First-principles data

Formula; System; Method; Remark; QCC C_Q for In-115 [MHz]; Quadrupolar asymmetry
low-density non-crystalline InGaZnO4 (mass density 4.75 g/cm³); "In atom (neighbours O at 2.12, 2.13, 2.16, 2.22 and 2.54 Å; H at 2.03 Å; nearest metal Zn at 3.00 Å; 2.03 Å from the defect) at an O vacancy holding one H (charge +1; as H on metal; the missing O was bonded to 3 In; nearest metals In at 2.0 Å, In at 2.2 Å, In at 2.3 Å, Ga at 3.2 Å and Zn at 3.6 Å)"; HSE06 on r²SCAN geometries; "such values missed their lab check, which had only other elements; a learned potential made the glass"; 246; 0.35